First-principles data

At the HSE06 on r²SCAN geometries level, SiGe:N (F-43m, N_N = 8.7×10²⁰ cm⁻³, 3.7% of Si sites) (ordered alloy, periodic array of neutral dopants, at the undoped r2SCAN lattice, no spin-orbit coupling) (remark: not checked against measurements) shows an rms electron–impurity matrix element times supercell volume at momentum transfer 1.07 Å⁻¹, 0.12 eV from the band edge of 25 eV Å³.
According to r²SCAN+rVV10, initially bare GaAs(110), after adsorbing 4.4 Cl per nm² (1.35 nm² cell) (remark: a rebuilt layer, which a real surface needn't reach) has a mean net atomic charge (Bader) before modification, surface Ga that gains 1 added Cl neighbours of 0.70 e, a post-modification mean Bader charge of surface Ga bound to 1 added Cl of 1.01 e, a starting mean length of the surviving Ga–As back bonds at surface Ga to which 1 added Cl will be bonded of 2.438 Å and a mean bond distance from surface Ga carrying 1 added Cl to its back-bonded As neighbours, intact bonds, after modification of 2.472 Å.
According to LAK on r²SCAN geometries, a Zn atom (bonded to 4 O; 3.53 Å from the defect) at an O vacancy (charge +2; the missing O was bonded to 1 In, 1 Ga and 1 Zn; nearest metals Zn at 2.4 Å, In at 2.5 Å, Ga at 2.7 Å, Zn at 3.0 Å and In at 3.2 Å) in low-density amorphous structure of InGaZnO4 at 5.53 grams per cubic centimetre (remark: such values missed their lab check; a learned potential made the glass) has a C_Q(⁶⁷Zn) of 29.3 MHz.
At the r²SCAN-D4/SMD//B3LYP-D4 level, HF attack on an InCl2(H2O)-AsH2 cluster representing InAs with In–As bond rupture in aqueous medium (3 further explicit waters, etchant at 1 mol/L, a path on which the metal first binds the new group) (remark: this method missed its lab check; the change with temperature is unreliable; the metal has fewer neighbors than in many solids, so may react far more easily than its film; the metal may hold too few waters; ωB97M-V's barriers on metals are below measured ones) shows a common logarithm of the transition-state theory (TST) rate per bond per second in 1 molar etchant at 80 °C of 3.1.
At the rev-vdW-DF2 on r²SCAN+rVV10 geometries level, lone Rh adatom on a suspended h-BN sheet, one layer thick, with a tetravacancy of one N and its three neighbours, its 6 edge atoms replaced by O (remark: not checked against measurements) shows a cross-layer diffusion barrier starting at the landing site of 0.39 eV.
At the RPA@PBEsol//r²SCAN+rVV10 level, the reaction 1/2 Cl2(g) → Cl(surface) on silicon (111) surface, fully chlorine-terminated with one Cl per top Si atom, after adsorbing 5.2 Cl per nm² (1.15 nm² cell) (remark: r2SCAN+rVV10 missed its lab check on metals; a rebuilt layer, which a real surface needn't reach) shows a coverage-averaged reaction energy, 0 → this coverage of -0.97 eV.
At the rev-vdW-DF2 level, the band of the Si-O stretch of OH bonded to Si (mixed with the antisymmetric Mo-O stretch of O bonded to Mo and Si; Si-O stretch of O bonded to Mo and Si; the lower in wavenumber of 2 such; one mode per cell) at the reacting site after the step O-H* + O-MoCl4* → (O)2MoCl3* + HCl (earlier: MoCl5 binds at O-H and loses Cl as HCl) on a-SiO2 terminated by OH at an areal density of 4.1 nm⁻² (1.5 nm² cell) (remark: one small patch, and a learned potential made the glass; the product may have lower forms) shows a ⟨d⟩ of the stretching bonds of 1.632 Å.
At the GGA-PBEsol level, Ir on Al's site in L12 Al3Sc in Pm-3m (remark: not checked against measurements) shows an Ω_rel of -3.8 Å^3, a minimum dE_f/dε over defect orientations for biaxial tensile strain in the (001) plane of 8 meV/%, a biaxial strain coefficient of the defect formation energy ((001) plane, tensile positive), highest value over all orientations of 47 meV/%, a strain derivative of the defect formation energy for uniaxial stress along [100] (tensile strain positive), minimum over defect orientations of 3 meV/% and a strain derivative of the defect formation energy for uniaxial stress along [100] (tensile strain positive), maximum over defect orientations of 35 meV/%.
At the r²SCAN+rVV10 level, pseudomorphic W/Au(100) (1 monolayer) (remark: a stack has a lower form in a 2×2 cell) shows a work function of 5.40 eV, a d_min(first layer–Au_sub) of 2.79 Å, a net atomic charge from Bader analysis, per first-layer atom of 0.45 e, a magnitude of the Hirshfeld spin population N↑ − N↓ per atom in the top layer of 0.00 μ_B and a d-band center of the top layer relative to the Fermi level of -0.12 eV.
At the r2SCAN meta-GGA level, an O atom (bonded to 1 Ga and 2 Zn; 3.02 Å from the defect) at interstitial H (charge -1; as H on metal; nearest metals Ga at 1.5 Å, Zn at 2.2 Å, Zn at 2.3 Å, Zn at 2.9 Å and Zn at 3.4 Å) in a-GaZnO (Ga:Zn = 1:2) (remark: not checked against measurements; a learned potential made the glass; usually not the lowest form at this charge; without the cell's charged background, about 0.2 eV higher per unit of positive charge; with the core hole its sign may differ) shows an initial-state O 1s core-level shift (CLS) from the mean O binding energy in the defect-free film of -0.46 eV and an initial-state contribution to the O 1s binding energy shift, referenced to the same atom with no defect present of -0.02 eV.
According to r²SCAN ΔSCF, the nearest metal to an H on metal at an O vacancy holding one H (charge +1) in a-InZnO (In:Zn = 5:1) (remark: not checked against measurements; a learned potential made the glass) has a 1σ scatter in ΔEB(In 3d) over 4 sites where the atom is In of 0.33 eV.
According to harmonic transition-state theory on rev-vdW-DF2, the reaction CH3NH* → CH2NH* + H* on Si-terminated ZrSi2(021) (axes c < a < b) (remark: this method missed its lab check on barriers) has a 200 °C forward rate constant, log10(k/s⁻¹) of -0.4, a 300 °C forward rate constant, log10(k/s⁻¹) of 1.9, a 400 °C forward rate constant, log10(k/s⁻¹) of 3.5 and a base-10 logarithm of the per-site reverse rate constant in s⁻¹ at 300 °C and unit coverages of 5.8.